First-principles data

At the r2SCAN+rVV10 level, a freestanding Hf0.5Zr0.5O2 membrane with (011) faces and 4 cation layers, derived from the polar oIII polymorph (Pca2_1) (polar axis c, Hf and Zr in alternate planes, with 3 H2O taken up on each face and 1 × (H⁺ taken off on the positive face and H⁺ added on the negative face) per 37 Å² cell) (remark: not checked against measurements) shows a mean bond length in cation layer 1 (counted from the polarization's positive face) of 2.129 Å, a mean bond length in cation layer 2 (counted from the polarization's positive face) of 2.140 Å, a mean bond length in cation layer 3 (counted from the polarization's positive face) of 2.137 Å and a mean bond length in cation layer 4 (counted from the polarization's positive face) of 2.126 Å. According to r2SCAN+rVV10, a freestanding ZrO2 membrane with (001) faces and 8 cation layers, derived from the tetragonal P42/nmc polymorph (indexed on a 3.6 × 3.6 × 5.2 Å cell, with 2 × (O replaced by 2 F) on each face per 26 Å² cell) (remark: not checked against measurements; the film left that phase as it relaxed, and what it became depends on the search) has a mean bond length in cation layer 1 (counted from the surface, mean of both faces) of 2.152 Å, a mean bond length in cation layer 2 (counted from the surface, mean of both faces) of 2.151 Å, a mean bond length in cation layer 3 (counted from the surface, mean of both faces) of 2.166 Å and a mean bond length in cation layer 4 (counted from the surface, mean of both faces) of 2.163 Å. At the r2SCAN+rVV10 level, a freestanding HfO2 membrane with (101) faces and 5 cation layers, derived from the tetragonal P42/nmc polymorph (indexed on a 3.6 × 3.6 × 5.2 Å cell, with 1 HF taken up on each face per 45 Å² cell) (remark: not checked against measurements) shows a mean bond length in cation layer 1 (counted from the surface, mean of both faces) of 2.115 Å, a mean bond length in cation layer 2 (counted from the surface, mean of both faces) of 2.147 Å and a mean bond length in cation layer 3 (counted from the surface, mean of both faces) of 2.150 Å.